formula & space group & system & theory & remark & ΔE$_f$ [eV] \\
\hline
MoFeIr$_6$ & P4/mmm & Vac$_\text{Mo}^{0}$, vs. pure elements, 32 atoms/cell & r2SCAN+rVV10 & not the ground state; doubtful: it includes the strain energy of another functional's geometry & 3.6 \\
CaInO$_2$Cl & C2/m & Vac$_\text{O}^{0}$ (next to 1 Ca and 3 In), vs. pure elements, 30 atoms/cell & DFT-PBEsol & - & 4.0 \\
KAlS$_2$ & C2 & K$_\text{i}^{0}$, vs. pure elements, 32 atoms/cell & DFT-r2SCAN & - & 0.5 \\
Sb$_6$STe$_8$ & Cm & Vac$_\text{Te}^{0}$ (site 1 of 5), vs. pure elements, 30 atoms/cell & BEEF-vdW & doubtful: it includes the strain energy of another functional's geometry & 1.1 \\
Zn$_3$GaO$_4$ & I$\bar{4}$2m & H$_\text{i}^{0}$, vs. pure elements, 32 atoms/cell & DFT (LDA) & doubtful: it includes the strain energy of another functional's geometry & 0.2 \\
TiMo$_3$Se$_2$Te$_6$ & P3m1 & Vac$_\text{Se}^{0}$ (next to 3 Ti), vs. pure elements, 36 atoms/cell & PET-OMat-S (machine-learned potential) & doubtful: it includes the strain energy of another functional's geometry & 0.9 \\
PbSnSSe & P2/m & Pb$_\text{i}^{0}$, vs. pure elements, 32 atoms/cell & DFT-HSE06 & doubtful: it includes the strain energy of another functional's geometry & 2.5 \\
Hg$_3$S$_2$F$_2$ & I2$_1$3 & Vac$_\text{Hg}^{0}$, vs. pure elements, 28 atoms/cell & AM05 & doubtful: the cell, or its vacuum, may be too small for this result & 2.0 \\
Y2Pt3PdGa2 & P3m1 & neutral Ga interstitial, 32-atom cell, from the pure elements & DFT (LDA) & doubtful: it includes the strain energy of another functional's geometry & -0.4 \\
Pb$_6$CdSnS$_8$ & P2/m & Sn$_\text{S}^{0}$ (next to 1 Cd and 5 Pb), vs. pure elements, 32 atoms/cell & DFT-PBEsol & - & 2.8 \\
La$_4$Ni$_3$Sb$_8$ & P$\bar{4}$m2 & Vac$_\text{Ni}^{0}$ (site 2 of 3), vs. pure elements, 30 atoms/cell & DFT-HSE06 & doubtful: it includes the strain energy of another functional's geometry & 0.4 \\
IrPt7 & Fm-3m & neutral H interstitial, 32-atom cell, Ir-rich & SevenNet-l3i5 (machine-learned potential) & - & 1.0 \\
PtGaSi & P4/nmm & Pt$_\text{Si}^{0}$, vs. pure elements, 24 atoms/cell & r2SCAN+rVV10+SOC & - & 1.2 \\
Ga$_2$Al$_4$N$_5$P & P3m1 & N$_\text{i}^{0}$, vs. pure elements, 36 atoms/cell & rSCAN & doubtful: it includes the strain energy of another functional's geometry & -0.6 \\
RuPtZnAl & F$\bar{4}$3m & Vac$_\text{Al}^{0}$, vs. pure elements, 32 atoms/cell & DFT-r2SCAN & doubtful & 4.2 \\
CASN (CaAlSiN$_3$) & P2$_1$ & O$_\text{i}^{0}$, vs. pure elements, 36 atoms/cell & PBEsol+D3 & doubtful: it includes the strain energy of another functional's geometry & -0.7 \\
MgHfPtPd & F$\bar{4}$3m & Hf$_\text{Pt}^{0}$, vs. pure elements, 32 atoms/cell & DFT-PBEsol & - & 3.6 \\
VMnIr$_2$ & P4/mmm & Va$_\text{Mn}^{0}$, vs. pure elements, 32 atoms/cell & r2SCAN+rVV10 & doubtful: it includes the strain energy of another functional's geometry & 3.2 \\
In$_3$PAs$_2$ & P$\bar{3}$m1 & Vac$_\text{P}^{0}$, vs. pure elements, 24 atoms/cell & DFT-PBEsol & - & 0.4 \\
potassium germyl (KGeH$_3$) & Pmn2$_1$ & Vac$_\text{H}^{0}$ (site 2 of 2), vs. pure elements, 40 atoms/cell & DFT-r2SCAN & doubtful: it includes the strain energy of another functional's geometry & 0.9 \\
TaNi$_2$Al$_3$ & P4/mmm & Vac$_\text{Ni}^{0}$, vs. pure elements, 24 atoms/cell & DFT-HSE06 & doubtful: it includes the strain energy of another functional's geometry & 1.2 \\
Cd5S4Se & Cm & neutral Cd vacancy (site 4 of 5), 30-atom cell, from the pure elements & MACE-MPA-0 (machine-learned potential) & - & 2.9 \\
PdAu$_3$ & Pmm2 & Vac$_\text{Au}^{0}$ (site 1 of 3), in the palladium-rich limit, using a cell of 32 atoms & DFT-HSE06 & doubtful: it includes the strain energy of another functional's geometry & 0.7 \\
Sc$_2$RuNi & Fm$\bar{3}$m & Vac$_\text{Ni}^{0}$, vs. pure elements, 32 atoms/cell & PET-OMat-S (machine-learned potential) & - & 1.4 \\
Ca$_2$RhPdN & P4/mmm & Ca$_\text{Pd}^{0}$, vs. pure elements, 40 atoms/cell & PET-OMat-S (machine-learned potential) & - & 0.7 \\
ordered Ga$_{0.5}$Al$_{0.5}$Bi & R3m & Vac$_\text{Bi}^{0}$ (next to 3 Al and 1 Ga), vs. pure elements, 28 atoms/cell & DFT-PBEsol & - & 2.3 \\
SrPdRhGe$_2$ & I$\bar{4}$m2 & Vac$_\text{Sr}^{0}$, vs. pure elements, 25 atoms/cell & DFT-PBEsol & - & 3.2 \\
Zn$_3$Ga$_5$ & R$\bar{3}$m & Vac$_\text{Ga}^{0}$ (next to 2 Ga and 4 Zn), in the gallium-rich limit, using a cell of 32 atoms & PET-MAD-S 1.6 (machine-learned potential) & - & -0.1 \\
Mg2Ga5 & I4/mmm & neutral Ga-on-Mg antisite, 28-atom cell, Mg-rich & optPBE-vdW & doubtful: it includes the strain energy of another functional's geometry & 0.9 \\
ScMnFe2C & P4/mmm & neutral C vacancy, 40-atom cell, from the pure elements & SevenNet-l3i5 (machine-learned potential) & - & 1.0 \\
Y$_5$Rh$_2$Pd & Fmmm & Rh$_\text{i}^{0}$, vs. pure elements, 32 atoms/cell & PET-OMat-S (machine-learned potential) & - & -0.4 \\
Mg$_3$CuAl$_3$Ge$_2$ & P31m & Ge$_\text{Mg}^{0}$, vs. pure elements, 27 atoms/cell & DFT-r2SCAN & - & 1.3 \\